Simulation summary

At the LAK on r2SCAN geometries level, an In atom (bonded to 6 O; 3.55 Å from the defect) at interstitial H (charge -1; as H on metal; nearest metals Zn at 1.6 Å, Ga at 1.7 Å, Zn at 3.0 Å, Zn at 3.2 Å and Ga at 3.3 Å) in InGaZnO₄ in the amorphous state (remark: such values missed their lab check, which had only other elements; a learned potential made the glass; usually not the lowest form at this charge) shows an indium-115 quadrupolar coupling C_Q of 232 MHz.